At the DFT-PBEsol level, the tetragonal FeZn₂ (001) surface (space group I4₁/amd, tetragonal) (5.4 Å thick layer) shows a total magnetic moment per atom of 0.72 μB per atom.
At the DFT-PBEsol level, wolframite-type NiMoO₄ (remark: not the ground state) shows a total magnetic moment per atom of 0.33 μB per atom.
According to DFT-r2SCAN, the (010) surface of Ca5MnP4 (space group Cm) (4.0 Å film) (remark: not the ground state) has a total magnetic moment per atom of 0.50 μB per atom.
At the HSE12 level, MnGeTe3 (space group R-3) shows a total magnetic moment per atom of 0.80 μB per atom.
According to LDA+U, the (010) surface of Ca2VO4 (space group Pbam) (9.2 Å film) has a total magnetic moment per atom of 0.14 μB per atom.
At the DFT-PBEsol level, the (110) surface of Ti4FeZn (space group P4/mmm) (8.3 Å film) shows a total magnetic moment per atom of 0.12 μB per atom.
At the DFT (LDA) level, the (100) surface of CsCaMnCl6 (space group C2) (13.8 Å film) shows a total magnetic moment per atom of 0.44 μB per atom.
At the DFT-r2SCAN level, tetragonal MnV₂Co₄Ga (space group I4mm, tetragonal) shows a total magnetic moment per atom of 1.00 μB per atom.
At the HISS level, a sheet of NiBi2F8 (space group C2/m) (1 layer) (remark: not the ground state) shows a total magnetic moment per atom of 0.18 μB per atom.
At the r2SCAN+rVV10 level, the trigonal TlCdCrCl₆ (112̄0) surface (space group P312, trigonal) (6.5 Å thick layer) shows a total magnetic moment per atom of 0.33 μB per atom.
According to DFT-HSE06, the trigonal Rh₇Ni₂ (0001) surface (space group P3̄1m, trigonal) (12.8 Å thick layer) has a total magnetic moment per atom of 0.46 μB per atom.
According to DFT-HSE06, the tetragonal Ni₅Cu₄ (001) surface (space group I4/mmm, tetragonal) (7.0 Å thick layer) (remark: doubtful: the cells may be in different spin or electronic states, so their differences needn't come from the stated change) has a total magnetic moment per atom of 0.47 μB per atom.
At the SOGGA level, cubic Ba₂UMnS₆ (space group Fm3̄m, cubic) shows a total magnetic moment per atom of 0.50 μB per atom.
At the DFT-HSE06 level, the rhombohedral CoPtNiAl (112̄0) surface (space group R3m, rhombohedral) (6.7 Å thick layer) shows a total magnetic moment per atom of 0.73 μB per atom.
According to MS2, cubic TaFeCoGa (space group F4̄3m, cubic) has a total magnetic moment per atom of 0.25 μB per atom.
At the DFT-r2SCAN level, the tetragonal FeRhNi₂ (100) surface (space group I4/mmm, tetragonal) (8.9 Å thick layer) shows a total magnetic moment per atom of 1.42 μB per atom.
At the PBEsol+D3(BJ)-ATM level, the (100) surface of U2Pt2In (space group P4/mbm) (3.8 Å film) (remark: not the ground state) shows a total magnetic moment per atom of 1.08 μB per atom.
According to DFT-r2SCAN, a (001)-oriented slab of EuVO₄ (thickness of about 11 Å, with substitution of the outermost O by Se) (remark: doubtful: the cell isn't fully relaxed) has a total magnetic moment per atom of 1.17 μB per atom.
According to PBEsol+U+SOC, the tetragonal CsGdTe₄ (100) surface (space group P4/nbm, tetragonal) (6.8 Å thick layer) has a total magnetic moment per atom of 1.16 μB per atom.
According to DFT-PBEsol, a (010)-oriented slab of TaMoSi (~12 Å thick ({100} of the parent tetragonal lattice), outermost Ta replaced by V) has a total magnetic moment per atom of 0.11 μB per atom.
According to DFT-HSE06, the tetragonal Co₂Pt (110) surface (space group I4/mmm, tetragonal) (9.3 Å thick layer) has a total magnetic moment per atom of 1.55 μB per atom.
At the r2SCAN+rVV10 level, the monoclinic Ag₂MnCr₂S₆ (010) surface (space group C2/m, monoclinic) (5.1 Å thick layer) (remark: doubtful: the run may have ended in a false, metastable or unconverged electronic or spin state) shows a total magnetic moment per atom of 0.64 μB per atom.
At the optB86b-vdW+U+SOC level, LaCrCl3F3 (space group Fmm2) shows a total magnetic moment per atom of 0.38 μB per atom.
According to DFT-PBEsol, the tetragonal CeRh₂Ge₂ (100) surface (space group I4/mmm, tetragonal) (8.2 Å thick layer) has a total magnetic moment per atom of 0.11 μB per atom.
At the DFT-PBEsol level, the hexagonal Mn₂Te₃ (101̄1) surface (space group P6₃/mcm, hexagonal) (6.1 Å thick layer) shows a total magnetic moment per atom of 1.33 μB per atom.
In experiments on PuP (Fm-3m), the saturation moment per atom is 0.21 μB (NaCl type, extrapolated to 0 K). At the PBEsol+SOC level, PuP (space group Fm-3m) shows a total magnetic moment per atom of 2.20 μB per atom.
According to r2SCAN+rVV10, the (001) surface of NaMoF6 (space group Fm-3m) (12.6 Å film) has a total magnetic moment per atom of 0.12 μB per atom.
When LaFeO3 (orthorhombic perovskite, Pnma) is measured, the saturation moment per atom is 0.0088 μB (single crystal, in a saturating field, weak ferromagnetic moment of canted antiferromagnet, bulk). According to DFT-PBEsol, rhombohedral LaFeO₃ (space group R3̄c, rhombohedral) has a total magnetic moment per atom of 0.58 μB per atom.
At the DFT-PBEsol level, a (100) film of TaCo2Ni (about 9 Å thick, with Ru for the outermost Co) shows a total magnetic moment per atom of 0.24 μB per atom.
At the SCAN+rVV10 level, the tetragonal MoFeRhNi (100) surface (space group I4̄m2, tetragonal) (9.1 Å thick layer) (remark: doubtful) shows a total magnetic moment per atom of 0.66 μB per atom.
At the PBEsol+SOC level, a (111)-oriented slab of Mn₃Sb (with a thickness of about 9 Å) shows a total magnetic moment per atom of 1.66 μB per atom.
According to DFT-HSE06, a (101̄1)-oriented slab of Fe₃SnGe (roughly 8 angstroms thick, using the ordered phase's crystallographic axes, outermost iron atoms replaced by osmium) has a total magnetic moment per atom of 1.39 μB per atom.